First-principles data

ordered Rb0.5K1.5SO4 (space group P-3m1) by r²SCAN -> average atomic basin volume of rubidium from Bader analysis 25.9 Å^3, average atomic basin volume of potassium from Bader analysis 20.7 Å^3, average atomic basin volume of sulfur from Bader analysis 3.6 Å^3, average atomic basin volume of oxygen from Bader analysis 17.8 Å^3
Mg4Pt3Au (space group P4/mmm) by r²SCAN -> product of resistivity and electron mean free path along the least favourable axis 15.1 ×10⁻¹⁶ Ω m²
La8MgAl2 (space group Immm) by r²SCAN -> density of states at the Fermi energy 1.27 per eV per atom
C14H12O8S (space group P-1) by r2SCAN+rVV10 -> electron occupation of the 3p subshell per sulfur atom 2.1, centre of gravity of the occupied S 3p states with respect to the top of the valence band -5.48 eV
Ba2Cu2Te2S (space group C2/m) by r2SCAN+rVV10 -> dE_g/dP -21.9 meV/GPa, computed band-gap deformation potential dE_g/d ln V 1.02 eV, computed volume deformation potential of the minimum direct band gap 0.68 eV, bulk modulus of elasticity 46.3 GPa
Cs2OsCl2F4 (space group Fmmm) by r2SCAN+rVV10 -> volume 22 A^3/atom
LaPt3As (space group P4/nmm) by r²SCAN -> electron occupation of the 4s subshell per arsenic atom 1.5, centroid of the occupied As 4s PDOS (EF = 0) -12.58 eV, electron occupation of the 4p subshell per arsenic atom 3.5, centroid of the occupied As 4p PDOS (EF = 0) -5.06 eV
Cs2KInSb2 (space group Ibam) by r2SCAN+rVV10 -> electron effective mass m* 0.73 m0